r2SCAN meta-GGA run on AlCu3S4 [I-42m], uniaxially strained by +0.75% along [001] finished: density of states within about 0.2 eV of the Fermi level = 0.694 states/eV per atom, energy relative to the unstrained cell = 0.132 meV/atom, uniaxial stress, positive in tension = 0.397 GPa